Calculated properties

compound  space group  functional  enthalpy of formation [eV per atom]
La₂InSi₂  Pbam  r2SCAN+rVV10  -0.78